Compound; Symmetry; Functional; Highest magnetic moment on any atom [Bohr magnetons]; Magnetization [T]; Magnitude of the spin polarisation P at the Fermi energy [%]; E(lowest non-FM order) − E(FM) [meV per magnetic atom]
Mn4Al; #198; DFT (r2SCAN); 3.62; 0.00; 0.0; -162